When rhombohedral SnZr₃Dy₄O₁₄ (space group R-3m) is calculated with DFT-r2SCAN, the volume is 13.0 A^3/atom.
We ran DFT-r2SCAN on orthorhombic Ga₆NiFe₅ (space group Cmmm) and found that its volume is 12.8 A^3/atom.
We ran DFT-r2SCAN on cubic Lu₂Pb₂O₇ (space group Fd-3m) and found that its volume is 13.4 A^3/atom.
We ran r2SCAN+rVV10 on monoclinic InSb₂Se₃ (space group C2/m) and found that its volume is 28.5 A^3/atom.